NaCl-type MgO with 8 Cd substituted for Mg per 16 formula units, space group P1, single quasi-random configuration, relaxed stress-free cell by PBEsol (remark: not checked against measurements) => lowest optical phonon frequency at q = 0 (32-atom cell, no non-analytic correction) 96 1/cm, highest zone-centre optical phonon frequency in the 32-atom cell without LO-TO splitting 537 1/cm
NaCl-type CaO with 8 Ba substituted for Ca per 16 formula units, space group P1, single quasi-random configuration, relaxed stress-free cell by PBEsol (remark: not checked against measurements) => lowest optical phonon frequency at q = 0 (32-atom cell, no non-analytic correction) 49 1/cm, highest zone-centre optical phonon frequency in the 32-atom cell without LO-TO splitting 442 1/cm
perovskite (CaTiO3)_8 cell with Mg occupying 1 and W occupying 1 of the Ti positions, lowest-energy configuration found, zero stress, space group P1 by PBEsol (remark: not checked against measurements) => lowest optical phonon frequency at q = 0 (40-atom cell, no non-analytic correction) 49 1/cm, highest zone-centre optical phonon frequency in the 40-atom cell without LO-TO splitting 849 1/cm
Nd-substituted SrZrO3 perovskite (2 Nd replacing Sr, 1 Sr vacancy, 8-f.u. cell), most stable of the arrangements considered, mechanically free, symmetry Pm by PBEsol (remark: not checked against measurements) => lowest optical phonon frequency at q = 0 (39-atom cell, no non-analytic correction) 62 1/cm, highest zone-centre optical phonon frequency in the 39-atom cell without LO-TO splitting 781 1/cm
perovskite SrTiO3 with 2 Na substituting for Sr and 1 O vacancy per 8 formula units, lowest-energy configuration found, zero stress, space group P1 by PBEsol (remark: not checked against measurements; its symmetry isn't settled) => lowest optical phonon frequency at q = 0 (39-atom cell, no non-analytic correction) 21 1/cm, highest zone-centre optical phonon frequency in the 39-atom cell without LO-TO splitting 895 1/cm
perovskite SrTiO3 with 4 Nd for Sr and 4 Al for Ti in 8 formula units, one quasi-random cell, stress-free, space group Cc by PBEsol (remark: not checked against measurements) => lowest optical phonon frequency at q = 0 (40-atom cell, no non-analytic correction) 45 1/cm, highest zone-centre optical phonon frequency in the 40-atom cell without LO-TO splitting 803 1/cm
V-substituted anatase TiO2 with 4 of the Ti atoms replaced and 1 removed in every 12 formula units, lowest-energy configuration found, zero stress, space group P1 by PBEsol (remark: not checked against measurements) => lowest optical phonon frequency at q = 0 (35-atom cell, no non-analytic correction) 66 1/cm, highest zone-centre optical phonon frequency in the 35-atom cell without LO-TO splitting 980 1/cm